First-principles data

When BaCo2O5Sr (space group P4/mbm) is calculated with r2SCAN+U, the largest atomic moment is 2.72 μB, the magnetisation is 0.00 T and the lead of parallel spins over the best other order is -253 meV per magnetic atom. We ran r2SCAN meta-GGA on H4ThV (space group I4_1/amd) and found that its largest atomic moment is 1.70 μB, its magnetisation is 0.39 T, its size of the spin polarisation at Fermi level is 52 % and its lead of parallel spins over the best other order is 56 meV per magnetic atom. We ran r2SCAN+U on CrSO4 (space group C2/c) and found that its largest atomic moment is 3.14 μB, its magnetisation is 0.00 T and its lead of parallel spins over the best other order is -2 meV per magnetic atom. We ran r2SCAN+rVV10 on CGd2La4Pb2 (space group I4/mmm) and found that its largest atomic moment is 7.07 μB, its magnetisation is 0.00 T, its size of the spin polarisation at Fermi level is 0.0 % and its lead of parallel spins over the best other order is -30 meV per magnetic atom. When Cs2CoP2 (space group Cmcm) is calculated with r2SCAN meta-GGA (remark: the magnetic order is undecided), the largest atomic moment is 1.18 μB, the magnetisation is 0.00 T, the size of the spin polarisation at Fermi level is 0.0 % and the lead of parallel spins over the best other order is -1 meV per magnetic atom. When Cl4CrK2 (space group Pbam) is calculated with DFT (PBE), the largest atomic moment is 3.39 μB, the magnetisation is 0.24 T and the lead of parallel spins over the best other order is 1 meV per magnetic atom. We ran r2SCAN+rVV10 on FKO2Tc (space group I4_1/amd) and found that its largest atomic moment is 1.42 μB, its magnetisation is 0.00 T and its lead of parallel spins over the best other order is -279 meV per magnetic atom. We ran r2SCAN meta-GGA on FeLi3O5V (space group Cm) and found that its largest atomic moment is 3.78 μB, its magnetisation is 0.00 T and its lead of parallel spins over the best other order is -89.7 meV per magnetic atom. We ran r2SCAN+rVV10 on half-Heusler BiGdPd and found that its largest atomic moment is 7.07 μB, its magnetisation is 0.00 T and its lead of parallel spins over the best other order is -9 meV per magnetic atom. We ran r2SCAN+U on MnO3Tc (space group C2/c) and found that its largest atomic moment is 4.05 μB, its magnetisation is 0.00 T and its lead of parallel spins over the best other order is -164 meV per magnetic atom. We ran r2SCAN+U on CoMnO3(OH) (space group Pm) and found that its largest atomic moment is 2.58 μB, its magnetisation is 0.00 T and its lead of parallel spins over the best other order is -7 meV per magnetic atom. We ran r2SCAN+U on Fe2MnO4 (space group I-42d) and found that its largest atomic moment is 4.01 μB, its magnetisation is 0.00 T and its lead of parallel spins over the best other order is -257.6 meV per magnetic atom. Experimentally, Fe2MnO4 (spinel, Fd-3m) has an ordered moment of 4.6 μB (for Mn, 4.2 K, tetrahedral A-site average, about 81% Mn, rest Fe, neutron diffraction) and a saturation magnetisation of 0.503 T (293 K). When TlMnCrO4 (space group P21/m) is calculated with r2SCAN+rVV10 (remark: the magnetic order is undecided), the largest atomic moment is 2.55 μB, the magnetisation is 0.37 T and the lead of parallel spins over the best other order is -14 meV per magnetic atom. When C4CrSc2Ti (space group Immm) is calculated with DFT (PBE), the largest atomic moment is 0.85 μB, the magnetisation is 0.00 T, the size of the spin polarisation at Fermi level is 0.0 % and the lead of parallel spins over the best other order is -18.9 meV per magnetic atom. We ran r2SCAN+rVV10 on Mn2NiSe3 (space group P6_3/mcm) (remark: the magnetic order is undecided) and found that its largest atomic moment is 4.30 μB. When Br2Cr (space group C2/m) is calculated with r2SCAN+rVV10, the largest atomic moment is 3.52 μB, the magnetisation is 0.00 T and the lead of parallel spins over the best other order is -18 meV per magnetic atom.